* orthorhombic Ca3Ag2AuPSb2 (space group Amm2): r2SCAN+rVV10 (remark: doubtful: it includes the strain energy of another functional's geometry) energy of mixing from Ca3Ag3PSb2 and Ca3Au3PSb2 in the P-62m structure -1.859 meV/atom